{"formula": "amorphous SiO2 with 4.1 Si-CH3 per nm²", "case": "C atom (in CH3; bonded to 3 H, and to Si of the surface) of reacted InMe3 (split into C2H6In (on O) and CH3 (on Si)), coverage 0.69 per nm²", "xc": "PBEsol ΔSCF on r²SCAN+rVV10 geometries", "remark": "its lab check passed, but had no case like this; one small patch, and a learned potential made the glass; other products may be lower", "core-level C 1s binding energy (from the vacuum level of the adsorbate-free surface, calibrated to one measured line) [eV]": 289.74}